Within LC-ωPBE-D3(BJ)/SMD//B3LYP-D4, Si–O bond scission in aqueous SiF₃-OSi(OH)₂F, a molecular model of SiO₂, by H2O with the aid of H₃PO₄ (3 further explicit waters, etchant at 1 mol/L, associative path) (remark: this method missed its lab check; no saddle was found, so a constrained structure stands in for it) is found to have a Gibbs energy of activation Δ‡G for TS1 measured from the isolated reactants (formation of the Si-O bond, 25 °C) of 35.2 kJ/mol.

HCl adsorbed at aminated monoclinic HfO₂(001) (bridging NH₂: 3.8 nm⁻², bridging OH: 3.8 nm⁻²) (coverage 0.95 per nm², reacted: split into Cl (on Hf) and H (on O), 1 Cl-H bond opened) was studied in HSE06-D3//r2SCAN+rVV10 (remark: not checked against measurements; the surface is metastable, as it has a lower form; other products may be lower), where its energy change on reactive adsorption of the gas-phase molecule (negative if exothermic) equals -1.51 eV.

Within scalar-relativistic CCSD(T), the Mg + Xe system (two neutral atoms in free space) (lowest electronic state found, relative to the separate atoms) (remark: not checked against measurements) is found to have an interaction energy ΔE_int at 1.1 Å of 84.46 eV, an interaction energy ΔE_int at 1.2 Å of 60.58 eV, an interaction energy ΔE_int at 1.3 Å of 44.26 eV, an interaction energy ΔE_int at 1.4 Å of 32.52 eV, an interaction energy ΔE_int at 1.5 Å of 23.87 eV and an interaction energy ΔE_int at 1.6 Å of 17.48 eV.

Within ωB97M-V/SMD//B3LYP-D4, the reaction of H₃O⁺(aq) with the GaSb model cluster Ga(OH)₂(H₂O)-SbH₂ that hydrolyzes the Ga–Sb bond (3 further explicit waters, etchant at 1 mol/L, hydrolysis) (remark: this method missed its lab check; includes the metal's uptake of water; the metal may hold too few waters) is found to have an electronic energy of the pre-reaction complex with respect to the separated reactants of -92.4 kJ/mol, an electronic energy of the first transition state relative to the separated reactants (3 H transfers) of 24.8 kJ/mol, an electronic energy of the intermediate relative to the separated reactants (with the bond whole and no new group other than water on the metal) of -25.2 kJ/mol, an electronic energy of the second transition state relative to the separated reactants (Ga-O forms and Ga-Sb breaks) of -14.4 kJ/mol and a ΔEel(separated reactants → product complex) of -48.8 kJ/mol.

The lithium-nitrogen pair (LiGa–NO) in beta-Ga₂O₃ [C2/m] (in its lowest form at each charge) was studied in DD-r2SCAN (remark: not checked against measurements), where its trace of the relaxation volume tensor for q = +2, EF at the VBM equals 3.8 Å3 and its relaxation volume in charge state +2 with the Fermi level at the conduction band minimum equals 18.2 Å3.

Within HSE06-D3(BJ)//r2SCAN+rVV10, the reaction O-[C4H12NSi]* + HfCp2Cl2 → O-Hf(C5H5)2Cl* + [C4H12NSi]Cl (HfCp2Cl2 = dichlorobis(cyclopentadienyl)hafnium) at a full inhibitor layer of bis(dimethylamino)dimethylsilane (bound by SiMe2(NMe2)2 + H* → SiC4H12N* + C2H7N; 2.1 per nm²), less one molecule per cell, on amorphous SiO2 with 4.1 OH per nm² (1.45 nm² cell) (remark: not checked against measurements; a spectator ligand has slipped on or left its metal; one patch of a glass that a learned potential made; the reference layer relaxed to a lower form; the slab has a lower form) is found to have a transition-state energy referenced to the reactants at infinite separation of 2.20 eV and an activation barrier from the adsorbed state of 3.19 eV.

Phosphorus replacing oxygen (PO) in trigonal LiNbO₃ was studied in r2SCAN with HSE06 band edges (remark: the host's gap is unsure; this method missed its lab check), where its (3+/−) CTL above the VBM equals 3.98 eV and its (3+/−) CTL below the CBM equals 1.05 eV.

H in the Σ = 5 (310) symmetric tilt boundary of fcc Cu, tilt axis [001] (interstitial, 1.24 solute atoms per nm²) was studied in r2SCAN + Landauer transport (remark: this method missed its lab check on pure metals' clean boundaries; may not be converged), where its solute-induced increase in specific grain boundary resistance equals 0.019 fΩ m², its AR equals 0.171 fΩ m², its 1 − T̄ (T̄ = mean electron transmission probability) equals 16.4 % and its area-normalised Landauer conductance, G/A equals 0.9564 ×10¹⁵ S/m².

Within rev-vdW-DF2//r2SCAN+rVV10, the reaction MoO2Br2 → MoO2Br* + Br* on non-crystalline TiO₂ with 4.1 surface OH groups per square nanometer (1.46 nm² cell) (remark: r2SCAN+rVV10 missed its lab check on barriers; one patch of a glass that a learned potential made; the saddle may be that of another motion) is found to have an activation barrier from the adsorbed state of 0.31 eV and a transition-state energy referenced to the reactants at infinite separation of -0.69 eV.

Within r2SCAN + T-matrix and Boltzmann transport, arsenic replacing nitrogen (AsN) in cubic BN (neutral, 1e20 defects/cm³) (remark: this method missed its lab check) is found to have a phonon thermal conductivity kph at room temperature for a Casimir length of 20 nm of 54.8 W m⁻¹ K⁻¹, a phonon thermal conductivity kph at room temperature for a Casimir length of 100 nm of 128 W m⁻¹ K⁻¹ and a phonon thermal conductivity kph at room temperature for a Casimir length of 1000 nm of 215 W m⁻¹ K⁻¹.

Within DFT (LDA), tantalum- and nitrogen-doped TiO₂ anatase (2 Ta in place of titanium and 2 N in place of oxygen in 8 formula units) (lowest arrangement found, stress-free, space group P2221, the ideal anatase cell's axes a ≤ b, single domain at 0 K and fixed strain) (remark: the same calculation in r2SCAN+rVV10 missed its lab check) is found to have an average static permittivity ⟨εs⟩ of 46.5, a total (electronic + ionic) dielectric constant along a of 56.5, a static εr along b of 56.5 and a total (ionic + electronic) dielectric constant in the c direction of 26.6.

Within RPBE, Cu substituting for Al at the Σ5 (310)[001] symmetric tilt grain boundary in L12 Al3Sc (one solute atom per 1.06 nm²) (remark: not checked against measurements) is found to have a segregation energy at the most stable site, relative to a substitutional site in bulk Al₃Sc (negative = favorable segregation) of -0.56 eV.

an isolated pair of neutral Cl and Zr atoms (lowest electronic state found, relative to the separate atoms) was studied in scalar-relativistic CCSD(T) (remark: not checked against measurements; less sure, as one determinant describes the pair poorly), where its interaction energy ΔE_int at 1.8 Å equals -0.581 eV and its interaction energy ΔE_int at 2 Å equals -3.582 eV.

Within rev-vdW-DF2, cyclo[C(CH2)CHCHCHCH] adsorbed on Sc/Si-terminated ScSi(010) (axes c < a < b) is found to have a shortest C–Sc bond length between adsorbate and surface of 2.29 Å and a max. C-C bond length (adsorbate) of 1.47 Å.

the reaction SiF2CH3* → SiFCH3* + F* on W(110) was studied in r2SCAN+rVV10//rev-vdW-DF2 (remark: the same calculation in rev-vdW-DF2 missed its lab check), where its barrier height from the adsorbed reactant to the transition state equals 0.59 eV.

A Zn atom (bonded to 4 O; 2.86 Å from the defect) at an O vacancy holding one H (charge -1; as H on metal; the missing O was bonded to 4 Zn; nearest metals Zn at 1.5 Å, Zn at 1.7 Å, In at 2.1 Å, Zn at 2.7 Å and Zn at 3.3 Å) in a-InGaZnO (In:Ga:Zn = 1:1:4) was studied in LAK on r2SCAN geometries (remark: such values missed their lab check; a learned potential made the glass; it may ionize in a larger cell; metals trap two of the electrons, and in HSE06 such forms are almost never as stable as charge +1; the sign means little, as η is near 1), where its C_Q(⁶⁷Zn) equals 24.3 MHz.

Within transition-state theory on r2SCAN+rVV10, the reaction [C4H9S]* + MoCl5 → Cl* + [C4H9S]MoCl4 at a full inhibitor layer of butanethiol (bound by BuSH → C4H9S* + ½ H2; 5.7 per nm²) on clean Ru(0001) (1.57 nm² cell, gas at 10 Pa) (remark: not checked against measurements; each molecule is taken to wait as the bound ion; from a constrained structure, not a true saddle; the adsorbed precursor is ionized, so this holds only at about one per cell; the top may be a constrained point on the way into the layer; with estimated vibrations) is found to have a log10(A / s⁻¹) for the reaction from the adsorbed state at 400 °C of 12.2 and a log10(k/s⁻¹) from the adsorbed state at 400 °C of -4.0.

Within r2SCAN-D4//ωB97X-D3(BJ), the vapor-phase elimination of atomic H from AcOH to give OAc (parent molecule: acetic acid) (remark: not checked against measurements) is found to have an energy required to break the bond at T = 0 K of 4.24 eV.

Within transition-state theory on optB88-vdW//r2SCAN+rVV10, dicarbonyl(methylcyclopentadienyl)(nitrosyl)molybdenum adsorbed on a full inhibitor layer of (dimethylamino)trimethylsilane (bound by SiMe3(NMe2) → SiC5H14N* + ½ H2; 2.0 per nm²), less one molecule per cell, on bare Mo(110) (1.54 nm² cell) (remark: not checked against measurements; the adsorbed molecule has taken so much charge that it has all but reacted; with estimated vibrations) is found to have an activation energy of non-dissociative desorption at 250 °C (Arrhenius) of 6.27 eV, a common logarithm of k_des in s⁻¹ for the molecularly adsorbed species leaving intact at 150 °C of -53.3, a common logarithm of k_des in s⁻¹ for the molecularly adsorbed species leaving intact at 250 °C of -39.0 and a common logarithm of k_des in s⁻¹ for the molecularly adsorbed species leaving intact at 350 °C of -29.4.

The Si primary knock-on atom (PKA) in Si₃N₄ (β-Si3N4 structure, bonded to 4 N, 182-atom cell at 0 K, kicked about 3° off [-1010], 55° from pointing at a bonded neighbour, on a line that passes 0.9 Å from the N atom 3.2 Å ahead) was studied in r2SCAN molecular dynamics (remark: not checked against measurements; from the kinematics of one head-on collision with a free atom), where its lowest H ion impact energy that can deliver the threshold recoil for any residual damage equals 529 eV, its lowest He ion impact energy that can deliver the threshold recoil for any residual damage equals 162 eV, its lowest B ion impact energy that can deliver the threshold recoil for any residual damage equals 88.2 eV, its lowest F ion impact energy that can deliver the threshold recoil for any residual damage equals 73.5 eV, its lowest Ar ion impact energy that can deliver the threshold recoil for any residual damage equals 73.0 eV and its lowest As ion impact energy that can deliver the threshold recoil for any residual damage equals 89.3 eV.

An In atom (with a share of the trapped electrons; neighbours O at 2.15, 2.16, 2.20, 2.22 and 2.35 Å; nearest metal Ga at 2.96 Å; 1.93 Å from the defect) at an O vacancy (charge 0; the missing O was bonded to 2 In and 1 Ga; nearest metals Ga at 1.6 Å, In at 1.9 Å, In at 2.6 Å, In at 3.5 Å and In at 3.7 Å) in a-InGaZnO (In:Ga:Zn = 3:1:1) was studied in LAK on r2SCAN geometries (remark: such values missed their lab check, which had only other elements; a learned potential made the glass; it may ionize in a larger cell), where its ¹¹⁵In NMR quadrupolar coupling parameter C_Q equals -142 MHz and its quadrupolar asymmetry equals 0.69.

Within r2SCAN+rVV10, the reaction B2H6(g) → BH3* + BH3(g) (dissociative adsorption; one BH3 stays on the Ge atom) at the two atoms of one dimer (bare Ge and bare Si) on otherwise H-terminated Ge(001)-(2×1) (2.56 nm² cell) is found to have a new B-Ge bond length in the product of 2.11 Å.

the gas-phase reaction MoF6 + H2O → MoF5(OH) + HF was studied in ωB97M-V//PBE0-D3(BJ) (remark: not checked against measurements), where its enthalpy change of the reaction at 298 K equals 14.0 kJ/mol, its reaction Gibbs free energy at 298 K and 1 bar equals 8 kJ/mol, its reaction Gibbs free energy at 500 K and 1 bar equals 4 kJ/mol and its reaction Gibbs free energy at 700 K and 1 bar equals 0.0 kJ/mol.

Within r2SCAN+rVV10, the reaction Mo(PhEt)2 → C16H19Mo* + H* (by C-H scission, on the surface's metal atoms; Mo(PhEt)2 = bis(ethylbenzene)molybdenum) at a full inhibitor layer of trimethoxy(propyl)silane (bound by Si(nPr)(OMe)3 → SiC5H13O2* + CH3O*; 1.7 per nm²) on bare TiN(100) (1.78 nm² cell) (remark: not checked against measurements) is found to have an E(adsorbed products) − E(separated reactants) of 0.62 eV.